Q: What does DFT-r2SCAN give for Hf19N18 (R-3)?
A: The density is 13.75 g/cc, the E_hull (compound itself excluded from the hull) is 32 meV atom⁻¹, the E_coh is 7.44 eV/atom and the total density of states (TDOS) at E_F is 0.26 per eV per atom.

Q: What does DFT-HSE06 give for RbCdAlTe3 (C2/c)?
A: The calculated energy gap is 2.5 eV.

Task: estimate the DFT-HSE06 result for PbCd6O8 (Fm-3m).
Answer: magnetic moment per atom 0.0 Bohr magnetons per atom

Q: What does r²SCAN+U give for Rh2WO6 (P312)?
A: The calculated smallest direct gap is 1.34 eV.

Q: What does an optimally tuned hybrid with spin-orbit coupling give for Zn2SnON2 (I-4m2)?
A: The calculated energy gap is 1.4 eV.

Q: What does DFT-r2SCAN give for Tb2Fe3Al (P63/mmc) (remark: 4f moments left out)?
A: The maximum magnetic moment on an individual atom is 2.60 Bohr magnetons, the J_s is 0.00 T, the magnitude of the spin polarisation of the Fermi-level density of states is 0.00 % and the ferromagnetic stabilization energy relative to the lowest competing magnetic order is -102 meV per magnetic atom.

Task: estimate the r²SCAN+rVV10 result for Cu4Se3S (P63/mmc).
Answer: enthalpy of formation -0.2 eV/atom

Task: estimate the DFT-r2SCAN result for LaNi5Ge2 (Immm).
Answer: magnetic moment per atom 0.0 Bohr magnetons per atom